## LiBeBO3 (P-1, triclinic)
HSE results
computed least direct gap: 8.30 eV

## K2Ni3S4 (Fddd, orthorhombic)
HSE results
computed least direct gap: 2.42 eV

## cubic Pb2ScTaO6 (Fm-3m)
HSE results
computed least direct gap: 3.65 eV
density: 9.13 g/cm³
energy above competing phases: 51 meV/atom

## CsRb2K2Br5 (C2/m)
r²SCAN+rVV10 results
computed least direct gap: 4.39 eV